First-principles data

MACE-MPA-0 (machine-learned potential) predicts that a Tl dopant on an In site (site 1 of 2) in In₂BaO₄ (space group P2₁/m, monoclinic) (1 of 8 replaced) has a ΔE_sub of 2.2 eV.